We ran r2SCAN+U on VP2O6 (C2/c) and found that its formation energy from the elements is -2.4 eV per atom.

When Li5Ag (C2/m) is calculated with PBEsol with the coupling to phonons, the electronic heat capacity coefficient γ_el is 8.32 mJ/(mol K²).

When Li2MgGeTe4 (I-42m) is calculated with r2SCAN with independent particles and HSE06's gap, at long wavelengths, the IPA birefringence Δn(0) in the static limit is 0.057 and the independent-particle refractive index in the long-wavelength limit is 2.49.

When Th6Mn23-type Y6Fe23 (Fm-3m) is calculated with r²SCAN, the magnetization M is 1.9 μ_B/atom. Experimentally, Y6Fe23 (Fm-3m) has a saturation moment per atom of 1.3 μB.

We ran r²SCAN on Lu3Co11B4 (P6/mmm) and found that its formation energy from the elements is -0.3 eV per atom.

When Sc4C2As (Cmcm) is calculated with r²SCAN (remark: the magnetic order is undecided), the magnetization M is 0.0 μ_B/atom.

When SrLa5In6 (Immm) is calculated with r²SCAN, the formation energy from the elements is -0.6 eV per atom.

We ran r²SCAN on InTi3N2 (P63/mmc) and found that its relative spread of the superconducting gap Δ_k across the Fermi surface in r2SCAN is 46 %, its clean-limit coherence length (r2SCAN) is 29 nm, its λ_L (clean limit) is 90 nm, its twice the first moment of the Eliashberg function α²F(ω) in r2SCAN is 1093 meV² and its r2SCAN logarithmically averaged phonon energy ħω_log is 32.6 meV.

When Sc2ZrCo9 (R-3m) is calculated with r²SCAN, the magnetization M is 1.0 μ_B/atom.

When CuFeV4O12 (C2) is calculated with r2SCAN+U, the formation energy from the elements is -2.1 eV per atom.

We ran r²SCAN on the (01-12) surface of LiMgIn (P3m1) and found that its surface formation energy is 0.6 J/m².

When skutterudite RhP3 is calculated with r²SCAN, the formation energy from the elements is -0.7 eV per atom.

We ran r2SCAN+U on CaV2O5 (Pmmn) and found that its cell volume per atom is 12 Å^3/atom.

We ran r2SCAN+rVV10 on Pd7Se4 (P21212) and found that its cell volume per atom is 17 Å^3/atom.

We ran r²SCAN on Sc2Ag3 (I4/mmm) and found that its ρ is 7.17 g cm⁻³, its E_compound − E_competing phases is 21 meV per atom, its cohesive energy is 3.59 eV per atom and its total density of states (TDOS) at E_F is 0.62 per eV per atom.

When BiTe (Fm-3m) is calculated with r2SCAN+rVV10, the current spin polarisation (positive for majority spin) is 0.00 %, the v_F (rms) is 14.36 10⁵ m/s, the minimum plasma energy ħω_p over all directions is 10.37 eV, the ρλ product is 6.7 10⁻¹⁶ Ω m², the resistivity–mean free path product along the most favorable axis is 6.7 10⁻¹⁶ Ω m² and the product of bulk resistivity and mean free path along the least favourable axis is 6.7 10⁻¹⁶ Ω m².